Calculated properties

Zr$_5$SiSb$_3$ (space group No. 193), treated as non-magnetic
functional: r2SCAN
heat of formation: -0.90 eV per atom

NaTlMg2Cl6 (space group P-31m)
functional: r²SCAN+rVV10
heat of formation: -1.99 eV per atom